Computed values

NbMo2CrN4 (space group P2/m, No. 10), +3% (100) biaxial strain by PBE → maximum distance from Cr to its first-shell neighbors 2.144 angstrom, out-of-plane strain ε_⊥ for the (100) orientation -1.837 %